amorphous InGaZnO4 with a low mass density of 5.53 g cm⁻³, O atom (bonded to 1 Ga and 3 Zn; 2.75 Å from the defect) at an O vacancy holding one H (charge +1; as H on metal; the missing O was bonded to 1 In, 1 Ga and 1 Zn; nearest metals Ga at 1.7 Å, Zn at 2.0 Å, In at 2.3 Å, Ga at 2.8 Å and Ga at 3.3 Å) by HSE06 on r2SCAN geometries (remark: such values missed their lab check; a learned potential made the glass; includes a lasting rearrangement of the glass) → quadrupole coupling C_Q of ¹⁷O -2.61 MHz